First-principles data

Calculations on the reaction [C2H3O2]* + Hf(MeCp)2Me2 → Me* + [C2H3O2]Hf(MeCp)2Me* (Hf(MeCp)2Me2 = dimethylbis(methylcyclopentadienyl)hafnium) at a full inhibitor layer of acetic acid (bound by AcOH → C2H3O2* + ½ H2; 7.4 per nm²), less one molecule per cell, on bare W(110) (1.48 nm² cell, gas at 10 Pa) with transition-state theory on r2SCAN+rVV10 (remark: not checked against measurements; from a constrained structure, not a true saddle; its electronic state is in doubt; with estimated vibrations) yield a log10 of the prefactor of the reaction from the adsorbed state in s⁻¹ (250 °C) of 11.3 and a log10 of the rate constant of the reaction from the adsorbed state in s⁻¹ (250 °C) of -25.9.
With transition-state theory on r2SCAN+rVV10, we obtain for the reaction Ru(cymene)(chd) → Ru(cymene)* + chd* (Ru(cymene)(chd) = (1,3-cyclohexadiene)(p-cymene)ruthenium) at a full inhibitor layer of acetylacetone (enol) (bound by Hacac → C5H7O2* + ½ H2; 3.4 per nm²) on pristine TiN(100) (1.78 nm² supercell, gas pressure 10 Pa) (remark: not checked against measurements; a surface atom is drawn up, over an unknown barrier; from a constrained structure, not a true saddle; its electronic state is in doubt; with estimated vibrations) a log10 of the prefactor of the reaction from the adsorbed state in s⁻¹ (250 °C) of 12.6 and a log10 of the rate constant of the reaction from the adsorbed state in s⁻¹ (250 °C) of -55.1.
Calculations on the reaction Ru(EtCp)(dmpd) → Ru(dmpd)* + EtCp* (Ru(EtCp)(dmpd) = (2,4-dimethylpentadienyl)(ethylcyclopentadienyl)ruthenium) at a full inhibitor layer of butanethiol (bound by BuSH → C4H9S* + ½ H2; 6.1 per nm²) on bare (111) face of copper (1.48 nm² supercell, gas pressure 10 Pa) with transition-state theory on r2SCAN+rVV10 (remark: not checked against measurements; a surface atom is drawn up, over an unknown barrier; from a constrained structure, not a true saddle; its electronic state is in doubt; with estimated vibrations) yield a log10 of the prefactor of the reaction from the adsorbed state in s⁻¹ (250 °C) of 13.6 and a log10 of the rate constant of the reaction from the adsorbed state in s⁻¹ (250 °C) of -28.9.
With transition-state theory on r2SCAN+rVV10, we obtain for the reaction [C4H9S]* + Ru(tmm)(CO)3 → [C4H9S]Ru(tmm)(CO)2* + CO (Ru(tmm)(CO)3 = tricarbonyl(trimethylenemethane)ruthenium) at a full inhibitor layer of butanethiol (bound by BuSH → C4H9S* + H*; 0.7 per nm²) on dehydrated a-SiO2 (1.4 free OH nm⁻², strained and exposed Si) (1.45 nm² supercell, gas pressure 10 Pa) (remark: not checked against measurements; an unconfirmed saddle; one patch of a glass that a learned potential made; the slab has a lower form; with estimated vibrations) a log10 of the prefactor of the reaction from the adsorbed state in s⁻¹ (250 °C) of 12.6.
Calculations on the reaction O-H* + Hf(NMe2)4 → O-Hf(NMe2)3* + HNMe2 (Hf(NMe2)4 = tetrakis(dimethylamido)hafnium) at a full inhibitor layer of phenylphosphonic acid (bound by PhPO3H2 + OH* → PC6H5O3* + H* + H2O; 3.3 per nm²), less one molecule per cell, on a-HfO2 with a surface OH coverage of 6.7 per nm² (1.19 nm² supercell, gas pressure 10 Pa) with transition-state theory on r2SCAN+rVV10 (remark: not checked against measurements; one patch of a glass that a learned potential made; with estimated vibrations) yield a log10 of the prefactor of the reaction from the adsorbed state in s⁻¹ (250 °C) of 9.9 and a log10 of the rate constant of the reaction from the adsorbed state in s⁻¹ (250 °C) of 6.2.
With transition-state theory on r2SCAN+rVV10, we obtain for the reaction O-[C10H23Si]* + MoO2Cl2 → O-MoOCl2(O[C10H23Si])* at a full inhibitor layer of (dimethylamino)dimethyl(octyl)silane (bound by SiMe2(nOct)(NMe2) + H* → SiC10H23* + C2H7N; 2.7 per nm²), less one molecule per cell, on a-Al2O3 with a surface OH coverage of 7.2 per nm² (1.11 nm² supercell, gas pressure 10 Pa) (remark: not checked against measurements; one patch of a glass that a learned potential made; the slab has a lower form; with estimated vibrations) a log10 of the prefactor of the reaction from the adsorbed state in s⁻¹ (400 °C) of 10.2 and a log10 of the rate constant of the reaction from the adsorbed state in s⁻¹ (400 °C) of 3.9.
With transition-state theory on r2SCAN+rVV10, we obtain for the reaction [C8H17S]* + Ru(EtCp)2 → EtCp* + [C8H17S]Ru(EtCp) (Ru(EtCp)2 = bis(ethylcyclopentadienyl)ruthenium) at a full inhibitor layer of 1-octanethiol (bound by OctSH → C8H17S* + ½ H2; 5.7 per nm²), less one molecule per cell, on bare (0001) face of ruthenium (1.57 nm² supercell, gas pressure 10 Pa) (remark: not checked against measurements; a higher saddle may lie on the way; an inhibitor lifts off the surface, over an unknown barrier; from a constrained structure, not a true saddle; includes a rearrangement of the surface; the reference layer relaxed to a lower form; the top may be a constrained point on the way into the layer; with estimated vibrations) a log10 of the prefactor of the reaction from the adsorbed state in s⁻¹ (250 °C) of 12.8 and a log10 of the rate constant of the reaction from the adsorbed state in s⁻¹ (250 °C) of -16.3.
With transition-state theory on r2SCAN+rVV10, we obtain for the reaction Ru(EtCp)2 → Ru(EtCp)* + EtCp* (Ru(EtCp)2 = bis(ethylcyclopentadienyl)ruthenium) at a full inhibitor layer of (dimethylamino)trimethylsilane (bound by SiMe3(NMe2) → SiC5H14N* + ½ H2; 1.9 per nm²) on bare (111) face of iridium (1.59 nm² supercell, gas pressure 10 Pa) (remark: not checked against measurements; a higher saddle may lie on the way; from a constrained structure, not a true saddle; the inhibitors move aside, over an unknown barrier; the top may be a constrained point on the way into the layer; with estimated vibrations) a log10 of the prefactor of the reaction from the adsorbed state in s⁻¹ (250 °C) of 12.7 and a log10 of the rate constant of the reaction from the adsorbed state in s⁻¹ (250 °C) of -11.0.
Calculations on the reaction O-[C3H9Si]* + HfCl4 → O-HfCl3* + [C3H9Si]Cl at a full inhibitor layer of (dimethylamino)trimethylsilane (bound by SiMe3(NMe2) + H* → SiC3H9* + C2H7N; 3.4 per nm²), less one molecule per cell, on Si(100)(2×1) saturated with one OH/H pair per dimer (all OH on one side of the row) (1.18 nm² supercell, gas pressure 10 Pa) with transition-state theory on r2SCAN+rVV10 (remark: not checked against measurements; with estimated vibrations) yield a log10 of the prefactor of the reaction from the adsorbed state in s⁻¹ (250 °C) of 13.1 and a log10 of the rate constant of the reaction from the adsorbed state in s⁻¹ (250 °C) of -7.9.
Calculations on the reaction MoCl5 → MoCl4* + Cl* at a full inhibitor layer of 1,3-diisopropylimidazol-2-ylidene (bound by IiPr → C9H15N2* + ½ H2; 2.0 per nm²) on bare (110) face of molybdenum (1.54 nm² supercell, gas pressure 10 Pa) with transition-state theory on r2SCAN+rVV10 (remark: not checked against measurements; each molecule is taken to wait as the bound ion; from a constrained structure, not a true saddle; the adsorbed precursor is ionized, so this holds only at about one per cell; the reference layer relaxed to a lower form; with estimated vibrations) yield a log10 of the prefactor of the reaction from the adsorbed state in s⁻¹ (400 °C) of 12.0, a log10 of the rate constant of the reaction from the adsorbed state in s⁻¹ (400 °C) of 12.0 and a log10 of the forward rate per site in s⁻¹, ignoring the reverse reaction (400 °C) of 4.1.
With transition-state theory on r2SCAN+rVV10, we obtain for the reaction Hf(NMe2)4 → C8H23HfN4* + H* (by C-H scission; Hf(NMe2)4 = tetrakis(dimethylamido)hafnium) at a full inhibitor layer of butanethiol (bound by BuSH → C4H9S* + ½ H2; 7.0 per nm²) on bare (111) face of rhodium (0.99 nm² supercell, gas pressure 10 Pa) (remark: not checked against measurements; a surface atom is drawn up, over an unknown barrier; from a constrained structure, not a true saddle; r2SCAN+rVV10's magnetism here may be an artefact; with estimated vibrations) a log10 of the prefactor of the reaction from the adsorbed state in s⁻¹ (250 °C) of 8.5 and a log10 of the rate constant of the reaction from the adsorbed state in s⁻¹ (250 °C) of -61.0.
Calculations on the reaction Hf(NMe2)4 → C8H23HfN4* + H* (by C-H scission; Hf(NMe2)4 = tetrakis(dimethylamido)hafnium) at a full inhibitor layer of butanethiol (bound by BuSH → C4H9S* + ½ H2; 6.5 per nm²), less one molecule per cell, on pristine NiAl(110) (0.92 nm² supercell, gas pressure 10 Pa) with transition-state theory on r2SCAN+rVV10 (remark: not checked against measurements; a lower path may exist; a surface atom is drawn up, over an unknown barrier; from a constrained structure, not a true saddle; the reference layer relaxed to a lower form; with estimated vibrations) yield a log10 of the prefactor of the reaction from the adsorbed state in s⁻¹ (250 °C) of 8.6 and a log10 of the rate constant of the reaction from the adsorbed state in s⁻¹ (250 °C) of -36.4.
Calculations on the reaction Hf(NMe2)4 → Hf(NMe2)3* + NMe2* (Hf(NMe2)4 = tetrakis(dimethylamido)hafnium) at a full inhibitor layer of aniline (bound by aniline + OH* → C6H6N* + H2O; 4.9 per nm²), less one molecule per cell, on hydroxylated wurtzite ZnO(0001), with 5.6 bridging OH per nm² (1.44 nm² cell, gas at 10 Pa) with transition-state theory on r2SCAN+rVV10 (remark: not checked against measurements; from a constrained structure, not a true saddle; the polar slab has an unscreened field; with estimated vibrations) yield a log10 of the prefactor of the reaction from the adsorbed state in s⁻¹ (250 °C) of 7.7 and a log10 of the rate constant of the reaction from the adsorbed state in s⁻¹ (250 °C) of -29.0.